Computed values

1. HfMoCN (space group P31m, trigonal), Bi-for-Mo substitution (Bi$_{Mo}$) (3-fold site), 1 out of 9: r2SCAN+SOC (remark: doubtful: it includes the strain energy of another functional's geometry) substitution energy 2.59 eV
2. ZnSe (space group P42/mnm), P substituting for Se, 1 in 16: DFT-PBEsol substitution energy 1.93 eV
3. HfSe (space group I4$_1$md, tetragonal), I-for-Se substitution (I$_{Se}$), 1 out of 18: DFT-PBEsol substitution energy 2.86 eV
4. Fe3Al (space group Fm-3m), Be substituting for Fe (next to 4 Al and 4 Fe), 1 in 24: DFT-PBEsol substitution energy 0.12 eV
5. Ba$_2$VN$_3$ (space group Cmce, orthorhombic), P-for-N substitution (P$_{N}$) (site 2 of 3), 1 out of 12: DFT-r2SCAN substitution energy 0.71 eV
6. SrGe$_2$P$_2$ (space group R$\bar{3}$m, rhombohedral), Si-for-P substitution (Si$_{P}$), 1 out of 14: SevenNet-l3i5 (machine-learned potential) (remark: doubtful: it includes the strain energy of another functional's geometry) substitution energy 0.99 eV
7. CoSi$_4$ (space group P3$_1$21, trigonal), Ge-for-Si substitution (Ge$_{Si}$) (site 2 of 3), 1 out of 24: DFT (LDA) (remark: doubtful: it includes the strain energy of another functional's geometry) substitution energy 0.28 eV
8. CdHg3S4 (space group Pmn21), Zn substituting for Cd, 1 in 4: PET-OMat-S (machine-learned potential) substitution energy -0.24 eV
9. Ti$_3$TaC$_2$N$_2$ (space group R$\bar{3}$m, rhombohedral), Nb-for-Ta substitution (Nb$_{Ta}$), 1 out of 4: DFT-HSE06 substitution energy 0.16 eV
10. Sn$_2$Si$_3$C$_2$Ge$_3$ (space group I$\bar{4}$m2, tetragonal), Pb-for-Si substitution (Pb$_{Si}$) (next to 4 C), 1 out of 15: DFT-r2SCAN substitution energy 0.14 eV
11. CaPd$_4$Ga$_6$ (space group P$\bar{6}$m2, hexagonal), Au-for-Pd substitution (Au$_{Pd}$) (9-fold site), 1 out of 12: DFT-PBEsol substitution energy 0.68 eV
12. TiSiC$_2$ (space group Pmc2$_1$, orthorhombic), vanadium-for-Ti substitution, 1 out of 8: MACE-MPA-0 (machine-learned potential) substitution energy 0.69 eV